Simulation summary

chalcopyrite MgSiP2 (I-42d), carriers: holes, per-atom: 0.1 by PBEsol → T$_c$ at a hole doping level of 0.1 per atom 5.3 K, anisotropic T$_c$ at a doping of 0.1 holes per atom 6.1 K, electron-phonon coupling constant λ at a doping of 0.1 holes per atom 0.69, ħω_log at a doping level of 0.1 holes per atom 15.7 meV